With r²SCAN, we obtain for GaAl2Sb3 (C2221) (remark: without LO-TO splitting) an ω_max(Γ) of 334 1/cm.
Calculations on Ta2Nb2AsN3 (Pmm2) with HSEsol yield an average volume per atom of 12.0 Å^3/atom.
With PET-MAD-S 1.6 (machine-learned potential), we obtain for AgCuCdGeS4 (I-4, no. 82) a Voigt–Reuss–Hill shear modulus of 19.27 GPa, a Hill-averaged Young's modulus of 52.53 GPa, an elastic stiffness constant C11 of 81.72 GPa, an elastic stiffness constant C12 of 59.46 GPa, an elastic stiffness constant C13 of 55.42 GPa and an elastic stiffness constant C33 of 73.83 GPa.
Calculations on Pt3B (P6322) with PBEsol yield an average volume per atom of 13.4 Å^3/atom.